Compound & Space group & Functional & Result & measured \\
\hline
RaBaZnN2 & P4/nmm & DFT-HSE06 & assured conduction-band density of states effective mass at the HSE06 level 1.61 m₀; Nv*K* for holes (HSE06) 3.5; m*_DOS,h (HSE06) 2.19 m₀; HSE06 hole effective mass along the lightest direction 0.64 m₀; largest principal hole effective mass (HSE06) 13.43 m₀; min[E_VB1(k) − E_VB2(k)] for the top two valence bands near the VBM (HSE06) 0.00 eV & - \\
TaRh2B2 & P3_1 & DFT-PBEsol & mass per unit volume 12.22 g/cc; DOS at EF 0.41 per eV per atom & - \\
Ba2PaSbO6 & R3 & DFT-r2SCAN & mass per unit volume 7.03 g/cc; formation energy with respect to competing phases 132 meV per atom; cohesive energy (E_coh) 5.93 eV atom⁻¹ & - \\
phenakite (Be2SiO4) & - & r2SCAN+rVV10 & mass per unit volume 2.98 g/cc; formation energy with respect to competing phases -19 meV per atom; cohesive energy (E_coh) 6.48 eV atom⁻¹ & density = 2.95 g/cm³ (phenakite, single crystal) \\